Crystal	Symmetry	Case	Method	Remark	Result
bare Ru(0001) slab	-	reaction [C6H5N]H* + Hf(OtBu)4 → [C6H5N]Hf(OtBu)3* + tBuOH (Hf(OtBu)4 = tetrakis(tert-butoxo)hafnium) at a full inhibitor layer of aniline (bound by aniline → C6H6N* + ½ H2; 1.9 per nm²), surface cell area 1.57 nm², p = 10 Pa	transition-state theory on r2SCAN+rVV10	not checked against measurements; with estimated vibrations	log10 of the rate constant of desorption of the gaseous product in s⁻¹ (250 °C) 5.8; log10 of the reaction probability per collision (250 °C) -4.2
monoclinic ZrO2	P21/c	As on O's site, charge 0, spin 1/2, on the O site with 3 Zr at a mean 2.09 Å, about C1 symmetry, nucleus: Zr with 6 O at 2.03 to 2.27 Å and 1 As at 2.83 Å, 2.83 Å from the atom with the most spin	DD-PBE0 on HSE06 geometries	this charge is never the stable one	quadrupole coupling eQVzz/h of ⁹¹Zr -35.3 MHz; net spin on the atom (in its Voronoi cell) 0.046 electrons
initially clean asymmetric-dimer Si(100)-p(2×2) with Cl added to a coverage of 6.8 × 10¹⁴ atoms/cm²	-	recoil ejection of SiCl from the surface, 1.18 nm² cell, 0 K, one simulation of a 9.526 eV kick along the outward normal to the whole SiCl unit, which is anchored by 3 Si-Si bonds and whose Si sits 1.94 Å below the top atom	r2SCAN molecular dynamics	-	greatest force pulling the SiCl back 4.79 eV/Å; rise of the SiCl at the greatest force 1.17 Å; angle of its flight from the normal (as the SiCl comes clear) 31 degrees; kinetic energy of its lateral motion (as the SiCl comes clear) 0.18 eV; kinetic energy of its rotation and vibration (as the SiCl comes clear) 0.52 eV; kinetic energy of the slab (as the SiCl comes clear) 1.09 eV
gas-phase dissociative ionization e⁻ + InHMe → InMe⁺ + H + 2 e⁻	-	-	r2SCAN-D4//ωB97X-D3(BJ)	not checked against measurements	thermochemical threshold energy at 0 K 8.77 eV
InGaZnO$_{4}$ (indium gallium zinc oxide)	P2/m	Li$_{\mathrm{Zn}}$-N$_{\mathrm{O}}$, Ga and Zn ordered in rows, charge -1, spin 1/2, on the O site with 2 Ga and 2 Zn at a mean 2.03 Å, about Cs symmetry, nucleus: Zn with 1 N at 1.96 Å and 3 O at 1.98 to 2.05 Å, 1.96 Å from the atom with the most spin	DD-PBE0 on HSE06 geometries	-	quadrupole coupling eQVzz/h of ⁶⁷Zn -16.5 MHz; net spin on the atom (in its Voronoi cell) 0.003 electrons
polar Pca2₁ phase of HfO$_{2}$ with 3.12 cat.% Sr and compensating vacancies on 1.56% of O sites	-	mechanically free, single SQS configuration Hf$_{31}$SrO$_{63}$, uniform polarization flip, spacer layers turn polar and polar layers turn into spacers	r2SCAN	not checked against measurements	energy of the reversed state relative to the start, with the dopants left in place 19.9 meV per formula unit; spontaneous polarization (half the charge switched along c) 47.5 μC/cm²
gaseous MoCl4(NMe2)	-	name: tetrachloro(dimethylamido)molybdenum	ωB97X-D3(BJ)	-	zero-point energy 2.395 eV
pair of neutral Cu and Ag atoms in vacuum	-	spin-polarized (unrestricted), lowest state found	scalar-relativistic r2SCAN	spin-contaminated, so the true ground state's may differ	net number of unpaired spins (0.3 Å apart) 0.00
elementary step CH$_{3}$CH* + * → CH$_{2}$CH* + H* on tetragonal WSi$_{2}$(112) with Si termination	-	-	harmonic transition-state theory on RPBE//rev-vdW-DF2	-	log10 of the backward rate constant in s⁻¹ (300 °C, per site at unit coverages) 3.3
second intermediate in the aqueous cleavage of the Ge-Sn bond of Ge(OH)3-SnH3 (a cluster model of GeSn) by water	-	3 further explicit waters, in pure water, associative path; at this point: with the bond broken and a new group on the center	B3LYP-D4/C-PCM	-	Ge-Sn distance (bond to the leaving group) 4.166 Å
GeNi$_{2}$P	Pbcm	r2SCAN-optimized geometry, lattice parameters a > b > c	PBEsol	-	mean Fermi velocity 5.74 ×10⁵ m/s
4H-carborundum	P6$_{3}$mc	N$_{\mathrm{C}}$-V$_{\mathrm{C}}$, 4H polytype, charge 0, spin 1/2, on the hexagonal site of C and the quasi-cubic site of C, about Cs symmetry, nucleus: Si with 4 C at 1.87 to 1.90 Å, 3.06 Å from the atom with the most spin, mean of 2 alike	PBEsol on HSE06 geometries	-	net spin on the atom (in its Voronoi cell) 0.013 electrons